DFT results

- hexagonal lanthanum oxysulfide, (0001) biaxial strain, ε = +3%: GGA-PBE theoretical bandgap 3.13 eV
- fluorite CdF2 (Fm-3m), at 12 GPa: LDA theoretical bandgap 3.08 eV [observed: CdF2 (Fm-3m) at ambient pressure: band gap = 8.0 eV (approximate)]
- B2 TiRu, under 3 GPa: LDA (VWN) theoretical bandgap 0.00 eV [observed: TiRu (B2, Pm-3m) at ambient pressure: band gap = 0 eV (a metal, no gap)]
- ordered Cd₀.₅Hg₀.₅Te (P4̄m2): HSE theoretical bandgap 0.57 eV